{"formula": "RbC2O2", "sg": "C2/m", "xc": "PBEsol", "remark": "without LO-TO splitting", "highest Γ-point phonon frequency [cm⁻¹]": 1790}
{"formula": "CuIrCa2C", "sg": "P4/mmm, tetragonal", "xc": "HSE06", "remark": "without LO-TO splitting", "highest Γ-point phonon frequency [cm⁻¹]": 808}
{"formula": "ScNi4Pb", "sg": "Cmmm", "case": "on the lattice of ScNi4Ga", "xc": "HSE03", "remark": "without LO-TO splitting", "highest Γ-point phonon frequency [cm⁻¹]": 425}
{"formula": "ZnCdTl2F6", "sg": "P4/mmm, tetragonal", "xc": "PBEsol", "remark": "without LO-TO splitting", "highest Γ-point phonon frequency [cm⁻¹]": 481}
{"formula": "Zn3Ir", "sg": "I4/mmm", "case": "on the lattice of Zn3Al", "xc": "PET-OMAD-S (machine-learned potential)", "remark": "without LO-TO splitting", "highest Γ-point phonon frequency [cm⁻¹]": 182}
{"formula": "half-Heusler LiAlSn", "sg": "F-43m", "xc": "PET-MAD-S 1.6 (machine-learned potential)", "remark": "without LO-TO splitting", "highest Γ-point phonon frequency [cm⁻¹]": 282}
{"formula": "YMgNO", "sg": "Pmc21, orthorhombic", "xc": "HSE06", "remark": "without LO-TO splitting", "highest Γ-point phonon frequency [cm⁻¹]": 543}
{"formula": "NbRuNiCu", "sg": "Pmmm", "xc": "HSEsol", "remark": "without LO-TO splitting", "highest Γ-point phonon frequency [cm⁻¹]": 268}
{"formula": "AlAgZr2", "sg": "P4/mmm, tetragonal", "case": "uniaxial strain ∥ [110]: +0.5%", "xc": "PBEsol", "remark": "without LO-TO splitting", "highest Γ-point phonon frequency [cm⁻¹]": 301}
{"formula": "SrGeCl6", "sg": "Fm-3m, cubic", "xc": "HISS", "remark": "without LO-TO splitting", "highest Γ-point phonon frequency [cm⁻¹]": 360}
{"formula": "TlAl2Ir3Mn3Ta3", "sg": "Imm2, orthorhombic", "case": "-2.25% equibiaxial strain in (001)", "xc": "r2SCAN", "remark": "without LO-TO splitting", "highest Γ-point phonon frequency [cm⁻¹]": 344}
{"formula": "Nb2V3Al", "sg": "R-3m", "xc": "r2SCAN", "remark": "without LO-TO splitting", "highest Γ-point phonon frequency [cm⁻¹]": 454}